{"formula": "CaSO4(010) (Cmcm)/AlF3(01-12) (R-3c) interface", "xc": "r²SCAN+rVV10 with HSE06 band edges", "barrier height for holes going from CaSO4 to AlF3 [eV]": 2.97, "barrier height for electrons going from AlF3 to CaSO4 [eV]": 0.446}
{"formula": "SrO(100) (Fm-3m)/Sc2Si2O7(110) (C2/m) interface", "xc": "r²SCAN+rVV10 with HSE06 band edges", "barrier height for holes going from SrO to Sc2Si2O7 [eV]": 0.429, "barrier height for electrons going from Sc2Si2O7 to SrO [eV]": -1.18}